First-principles data

PBEsol predicts that LiCo2Ge (Fm-3m) has a heat of formation of -0.2 eV per atom.

PBEsol gives Al3PAs2 (I-4m2) a heat of formation of -0.5 eV per atom.

PBEsol gives SrCd2Sb2 (P-3m1) a heat of formation of -0.5 eV per atom.

PBEsol predicts that PdNiSi4 (P4/mmm) has a heat of formation of -0.4 eV per atom.

WC gives TiZrN2 (P-6m2) a heat of formation of -1.8 eV per atom.

PBEsol predicts that YPtP (F-43m) has a heat of formation of -1.1 eV per atom.

PBE predicts that IrPdSi2 (P4/mmm) has a heat of formation of -0.3 eV per atom.

r2SCAN gives PdAgSn2 (P-3m1) a heat of formation of -0.2 eV per atom.

PBE predicts that W2PdB2 (Immm) (remark: doubtful: it includes the strain energy of another functional's geometry) has a heat of formation of -0.2 eV per atom.

PBE predicts that LiScAl6 (Fm-3m) has a heat of formation of -0.3 eV per atom.

MACE-MPA-0+D3(BJ) (machine-learned potential) gives hexagonal CdS a heat of formation of -0.7 eV per atom. Measurements on it find a formation enthalpy of -161.9 kJ/mol (greenockite, 298.15 K).

r2SCAN gives ZrTiSi (R3m) a heat of formation of -0.3 eV per atom.

r2SCAN predicts that B2 VRu has a heat of formation of -0.3 eV per atom.

PBEsol predicts that HfSiC2 (P3m1) has a heat of formation of -0.1 eV per atom.

LDA gives TaPt2Al (P4/mmm) a heat of formation of -0.9 eV per atom.

LDA gives NbAsP (Cm) (remark: doubtful: it includes the strain energy of another functional's geometry) a heat of formation of -0.7 eV per atom.